Simulation summary

Co [No. 194], substitutional Zr solute on the Co site at the core of a basal-slip ⟨a⟩ edge dislocation, slip vector 1/3⟨11-20⟩, slip plane (0001), line sense along ⟨1-100⟩, linear defect density 1 per 8.7 Å / RPBE (remark: the same calculation in r2SCAN missed its lab check in other metals) / binding energy to the dislocation (positive if they attract): 0.83 eV
the reaction Sc(Me-amd)3* → Sc(Me-amd)2* + Me-amd* on Al/Sc-terminated Al3Sc(111) precovered with 2.0 Me-amd per nm², 2.03 nm² cell, Me-amd: N,N'-dimethylacetamidinate / harmonic transition-state theory on RPBE//rev-vdW-DF2 (remark: the layer rearranges into a higher form than its reference, and a lower one may exist; may be too fast, as any rise to the separated fragments isn't counted; the reactant is unbound in this method, so this means little) / log10 of the forward rate constant in s⁻¹ (200 °C): -24.6 / log10 of the forward rate constant in s⁻¹ (300 °C): -18.9 / log10 of the forward rate constant in s⁻¹ (400 °C): -14.8
aminated m-HfO₂(001) with 3.8 bridging NH₂/nm² and 3.8 bridging OH/nm², Co atom (in C7H5CoO2; bonded to 7 C) of reacted CoCp(CO)2 (turned into C7H7CoNO2 (with NH2 from the slab, on Hf)), surface coverage 0.95 nm⁻² / r2SCAN ΔSCF on r2SCAN+rVV10 geometries (remark: not checked against measurements; the surface is metastable, as it has a lower form; other products may be lower; less sure for a transition metal in a compound) / core-level Co 2p3/2 binding-energy shift (relative to Co bonded to 7 C in gaseous CoCp(CO)2): -2.34 eV / initial-state part of the Co 2p3/2 shift (relative to Co bonded to 7 C in gaseous CoCp(CO)2): -1.13 eV / final-state (screening) part of the Co 2p3/2 shift (relative to Co bonded to 7 C in gaseous CoCp(CO)2): -1.21 eV
gas-phase dissociation Se(NH2)(NEt2)⁻ → Se(NEt2) + NH2⁻ / ωB97M-V//ωB97X-D3(BJ) (remark: not checked against measurements; the ion is at best metastable) / dissociation energy at 0 K: 1.38 eV
the aqueous cleavage of the Si-Ge bond of Si(GeH3)2(OH)-GeH3 (a cluster model of SiGe) by water (helped by NH3), 3 further explicit waters, etchant at 1 mol/L, direct path with no adduct / ωB97M-V/SMD//B3LYP-D4 (remark: this method missed its lab check; ωB97M-V's barriers for Ge and SiGe are far above those from measured etch rates) / gas-phase electronic part of the Gibbs energy barrier at 25 °C: -3.2 kJ/mol / continuum solvation part of the Gibbs energy barrier at 25 °C: 5.5 kJ/mol / zero-point part of the Gibbs energy barrier at 25 °C: -1.4 kJ/mol / thermal enthalpy part of the Gibbs energy barrier at 25 °C: -0.2 kJ/mol / entropic (-TΔS) part of the Gibbs energy barrier at 25 °C: 55.8 kJ/mol
monoclinic ZrO₂ [No. 14], O-site C (C_O), O site type: 3 × Zr at mean 2.09 Å, spin polarization 1 μB at q = +3 and 2 μB at q = +2 / HSE06 (remark: it has rearranged away from the named sites; one charge is never the lowest (negative U); the spin is unsure; such values missed their lab check) / relaxation energy (charge +3, from the geometry of charge +2): 2.07 eV
bare, distorted (100) surface of cubic TaN, surface N atom (bonded to 5 Ta, and to W of the adsorbate; 0.6 Å below the adsorbate-free surface's top heavy atom) beside intact adsorbed WCl5, surface coverage 0.65 nm⁻² / PBEsol ΔSCF on r2SCAN+rVV10 geometries (remark: its lab check passed, but had no case like this; the thin slab distorts; the surface is metastable, as it has a lower form; the slab is probably too thin, so it may be 0.4 eV off) / core-level N 1s binding energy (from the Fermi level, calibrated to one measured line): 398.24 eV / core-level N 1s binding-energy shift (relative to the substrate's own line): -0.40 eV
*HCOOH → *CHOH + *O on Mo(321) predosed with fluorine to 10.8 atoms nm⁻², 1.11 nm² surface supercell / RPBE//rev-vdW-DF2 / reverse activation barrier from the separately adsorbed products: 0.73 eV / energy of the transition state less that on the clean surface, both relative to the gas: 0.97 eV
wurtzite GaN with 8.33% Li and 8.33% P on the cation sublattice, stress-free, one Ga₄₀Li₄P₄N₄₈ SQS, most favourable unconstrained ferroelectric reversal path identified in a cell of 48 f.u. / HSE06 on r2SCAN+rVV10 geometries (remark: not checked against measurements) / switching barrier: 69.5 meV per formula unit
reaction ZrCp2Cl2* + Al(N(CH3)2)2* → ZrCp2Cl* + Al(N(CH3)2)2Cl* on Al-terminated D023-ZrAl3(110) / optB88-vdW//rev-vdW-DF2 (remark: this method puts whole depositions too far uphill) / reaction energy (each species adsorbed separately): -0.64 eV
a-SiO₂/a-InGaZnO₄ stack (model 2), added F atom (bonded to 1 Si at 1.62 Å; 0.3 Å into the amorphous InGaZnO4 from the interface) at an O vacancy with added H and F (charge +2; 0.9 Å into the amorphous InGaZnO4 from the interface) in a stack / HSE06 (remark: one small model of the interface) / intrinsic-atomic-orbital (IAO) charge of F (ground state): -0.50 e
IrSi [Pnma], MnP-type structure, axes b < a < c, in shear on (101) along [010], other stresses relaxed / r2SCAN / distance between the Ir-Si neighbours that the load stretches most (at 0% shear strain): 2.554 Å / distance between the Ir-Si neighbours that the load stretches most (at 1.4% shear strain): 2.575 Å / distance between the Ir-Si neighbours that the load stretches most (at 3.5% shear strain): 2.613 Å / distance between the Ir-Si neighbours that the load stretches most (at 7% shear strain): 2.698 Å / distance between the Ir-Si neighbours that the load stretches most (at 10.5% shear strain): 2.829 Å / distance between the Ir-Si neighbours that the load stretches most (at 14% shear strain): 2.991 Å
NiSi2 [Fm-3m], He migration by the interstitial mechanism, on the way He takes a site of Si and pushes that atom out, at the highest saddle for diffusion in three dimensions, He next to 4 Si and 3 Ni, host Si displaced off the lattice sites / r2SCAN / Bader charge of He: -0.11 e / Bader volume of He: 4.9 Å³
O diffusion along the bcc Ta Σ3[1-10](111) STGB / r2SCAN (remark: this method missed its lab check) / energy of the substitutional O above the most stable state of O there: 0.58 eV / energy of the interstitial O above the most stable state of O there: 0.00 eV
surface step Rh(CH₂CHCH₂)(CO)₂(ads) → Rh(CO)₂(ads) + CH₂CHCH₂(ads) on Al/Rh-terminated RhAl(110) with a preadsorbed H coverage of 7.9 nm⁻², 1.01 nm² surface supercell / rev-vdW-DF2 (remark: this method missed its lab check on clean surfaces' barriers; the surface itself rearranges; the layer rearranges into a higher form than its reference, and a lower one may exist) / activation barrier from the adsorbed reactant: 1.88 eV / energy of the transition state relative to the gas-phase reactant: -0.35 eV / energy of the transition state less that on the clean surface, both relative to the gas: 2.07 eV
short-circuited TiN(111)/ZnO(0001)/TiN(111) capacitor with a wurtzite film and Ti-terminated electrodes, single-domain model, film thickness of 8 cation planes, TiN (rock salt) epitaxially strained to the film / r2SCAN+rVV10 (remark: the same calculation in HSE06 missed its lab check; an interface reacted; sensitive to the k-mesh; carriers spilled into the film in r2SCAN+rVV10, so barriers and fields reflect a pinned band edge, not the interface) / electron barrier (interface that the polarization points away from): -1.22 eV / electron barrier (interface that the polarization points toward): -0.71 eV / hole barrier (interface that the polarization points away from): 2.41 eV / hole barrier (interface that the polarization points toward): 1.90 eV
α-cristobalite SiO₂(101) slab bearing 4.9 single silanols (≡Si-OH) per square nanometer of surface, band of the symmetric N-C stretch of CH3 bonded to N (3 modes per cell) at the reacting site after the step O-SiMe3* + Sn(NMe2)4 → O-Sn(NMe2)3* + SiMe3(NMe2) (earlier: SiMe3(NMe2) binds at O-H and loses NMe2 as HNMe2), 1.6 nm² supercell / r2SCAN+rVV10 (remark: not checked against measurements; the product may have lower forms) / infrared intensity (per cell, field normal to the surface): 36 km/mol
Si-I, defect pair of Se at a substitutional site and S at a substitutional site (Se_Si–S_Si), net spin moment: 0 μB for charge +2, 1 μB for charge +1 / r2SCAN (remark: such energies were too low in their lab check) / vertical emission energy if radiative (electron capture at charge +2): 0.33 eV / vertical photoionization energy (electron release from charge +1): 0.37 eV / vertical emission energy if radiative (hole capture at charge +1): 0.41 eV / vertical photoionization energy (hole release from charge +2): 0.45 eV
clean Ru(10-10) surface after uptake of 6.5 S atoms/nm², surface unit cell of 0.92 nm² / r2SCAN+rVV10 (remark: r2SCAN+rVV10's magnetism here may be an artefact) / mean Bader charge before the modification (surface Ru bonded to 1 S of the added atoms): -0.04 e / mean Bader charge after the modification (surface Ru bonded to 1 S of the added atoms): 0.14 e / mean length of the intact back bonds to Ru before the modification (surface Ru bonded to 1 S of the added atoms): 2.637 Å / mean length of the intact back bonds to Ru after the modification (surface Ru bonded to 1 S of the added atoms): 2.650 Å
wurtzite GaN, defect pair of Ga-site Mn and Ga-site B (Mn_Ga–B_Ga), charge -1, spin 5/2, about C1 symmetry, nucleus: Mn with 4 N at 2.07 to 2.12 Å, part of the defect and with the most spin / HSE06 (remark: not checked against measurements) / quadrupole coupling eQVzz/h of ⁵⁵Mn: 12.5 MHz / field-gradient asymmetry η: 0.23
w-AlN, defect pair of Al-site Ga and Al-site B (Ga_Al–B_Al), charge +1, spin 1/2, about C1 symmetry, nucleus: B with 3 N at 1.52 to 1.53 Å, part of the defect, 2.7 Å from the atom with the most spin / HSE06 (remark: in a test radical the isotropic part was over 25% off the all-electron value) / principal ¹¹B hyperfine value (smallest in size): 0.75 MHz / principal ¹¹B hyperfine value (middle in size): -1.56 MHz / principal ¹¹B hyperfine value (largest in size): -1.62 MHz / core-polarization part of the isotropic ¹¹B hyperfine coupling: 0.88 MHz
alpha-quartz GeO₂ [No. 152], Ge-site Al (Al_Ge), charge +1, spin 1, about C2 symmetry, nucleus: Ge with 4 O at 1.72 to 1.75 Å, 3.76 Å from the atom with the most spin, mean of 2 alike / PBEsol on HSE06 geometries / quadrupole coupling eQVzz/h of ⁷³Ge: 9.77 MHz / net spin on the atom (in its Voronoi cell): -0.001 electrons
H2O2 adsorbed on fluorinated anatase TiO2(101), with 5.2 terminal F and 5.2 bridging F per nm², coverage 0.86 per nm², intact / r2SCAN+rVV10 / deformation energy of the surface: 0.73 eV / deformation energy of the adsorbate: 0.02 eV / interaction energy of the deformed adsorbate and surface: -1.19 eV / nonlocal dispersion term of the adsorption energy: -0.19 eV / zero-point energy change on adsorption: 0.09 eV / highest harmonic wavenumber of the adsorbate: 3652 cm-1
initially bare Au(111), after adsorbing 6.9 Cl per nm², reaction 1/2 Cl2(g) → Cl(surface), 0.87 nm² cell / r2SCAN+rVV10 (remark: this method missed its lab check; a rebuilt layer, which a real surface needn't reach) / mean reaction energy (from zero up to this coverage): -1.20 eV / mean reaction energy (from 4.6 per nm² up to this coverage): -1.04 eV